Simulation summary

We ran r²SCAN on Sr2Pt4GaSi3 (P-4m2) and found that its n(Pt 5d) per atom summed over filled states is 9.1, its band center ε_5d − E_F of occupied Pt states is -3.98 eV, its n(Ga 4s) per atom summed over filled states is 1.3, its band center ε_4s − E_F of occupied Ga states is -6.72 eV, its n(Ga 4p) per atom summed over filled states is 2.3 and its band center ε_4p − E_F of occupied Ga states is -3.55 eV.
When hexagonal Cl3 Fr1 Ni1 (#194) is calculated with HSE06, the calculated direct band gap is 4.47 eV and the calculated band gap with SOC is 4.43 eV.
We ran r²SCAN on tetragonal Cr5 Rh1 (#123) and found that its λ at the reflectance dip is 430 nm and its dip reflectance is 52 %.
When monoclinic As2 Cu2 Se5 (#12) is calculated with r²SCAN+rVV10, the ρλ along the worst axis is 123 ×10⁻¹⁶ Ω m².
We ran r²SCAN on α-Cu2P2O7 and found that its E(VB) − E(VB−1) in the spin channel of the valence-band maximum is 0.00 eV.
We ran r²SCAN on tetragonal Ce2 In1 Pd2 (#127) and found that its cell volume per atom is 23.6 Å3/atom.
We ran r²SCAN on Sr3CuAu (C2/m) and found that its E_f is -0.32 eV per atom.
We ran r²SCAN+rVV10 on orthorhombic C8H10Li4O13 (#20) and found that its m_e* along b is 3.3 m_0, its c-axis electron effective mass is 3.6 m_0 and its electron mass parallel to the a-axis is 5.8 m_0.
When tetragonal Ag4 O4 Si1 (#86) is calculated with r²SCAN, the E_g (r2SCAN, no SOC) is 0.97 eV.
We ran r²SCAN+SOC on orthorhombic B3 Ge1 O7 Rb1 (#33) and found that its spin-orbit-induced spin splitting in the valence band is 0.00 meV and its spin-splitting energy ΔE (CB) is 0.00 meV.
We ran r²SCAN on hexagonal Hf3 Rh9 Si2 Y3 (#189) and found that its ε″ (interband, 3 eV) is 13 and its ε″ (interband, 5 eV) is 13.
We ran r²SCAN on tetragonal Hf1 Ni5 Sb1 (#123) and found that its bare intraband plasma frequency ħω_p is 2.35 eV, its minimum principal-axis bare plasma energy ħω_p,min is 2.11 eV, its lowest plasmon energy is 16.09 eV, its plasmonic quality factor −ε_1/ε_2 at 633 nm is 0.22, its α_s (opaque sample) is 38 % and its T_lum (film thickness 10 nm) is 15 %.